Task: estimate the ωB97X-D3(BJ) result for the reactant complex of the gas-phase insertion NbH3Cp2 + SiCl2 → NbH2(SiHCl2)Cp2 (spin singlet).
Answer: Nb–H separation for the bond that undergoes scission in the reaction 1.81 Å, MBO(Nb–H) for the bond broken during the reaction 0.54, r(Nb–Si) for the bond made in the reaction 3.42 Å, bond order (Mayer) of the Nb–Si bond formed on going from reactants to products 0.29, r(Si–H) for the bond made in the reaction 1.69 Å and bond order (Mayer) of the Si–H bond formed on going from reactants to products 0.41